DFT results

Crystal & System & Theory & Remark & Result \\
\hline
MeOH adsorbed on amorphous InGaZnO4 with 6.9 OH per nm² & coverage 0.86 per nm², intact & r2SCAN+rVV10 & not checked against measurements; one small patch, and a learned potential made the glass; the surface is metastable, as it has a lower form; at best metastable, as a reacted form is lower in r2SCAN+rVV10 & adsorption energy (negative if bound) -1.03 eV \\
amorphous SiO$_2$ with 4.1×10¹⁴ OH/cm² & reaction O-H* + ZrCp(NMe2)3 → O-Zr(C5H5)(NMe2)2* + HNMe2 (with further changes of bonds; ZrCp(NMe2)3 = (cyclopentadienyl)tris(dimethylamido)zirconium), 1.45 nm² cell & rev-vdW-DF2//r2SCAN+rVV10 & not checked against measurements; one patch of a glass that a learned potential made; other bonds change too; the slab has a lower form & reaction energy (from the separated reactants to the separated products) -2.08 eV \\